Calculated properties

DFT (r2SCAN) run on low-density a-InGaZnO4 model with ρ = 5.53 g·cm⁻³, O atom (bonded to 1 In, 1 Ga and 1 Zn; to 1 In, 2 Ga and 1 Zn without the defect; 3.53 Å from the defect) at an O vacancy holding one H (charge -1; as H on metal; the missing O was bonded to 1 Ga and 2 Zn; nearest metals Ga at 1.6 Å, Zn at 2.4 Å, Zn at 2.8 Å, Zn at 3.3 Å and Ga at 3.3 Å) (remark: not checked against measurements; a learned potential made the glass; metals trap two of the electrons, and in HSE06 such forms are almost never as stable as charge +1; without the cell's charged background, about 0.2 eV higher per unit of positive charge; with the core hole its sign may differ) finished: O 1s BE shift (initial state only) vs. mean O BE of the defect-free film = -0.01 eV, O 1s BE shift (initial state only, same atom, defective minus pristine) = -0.40 eV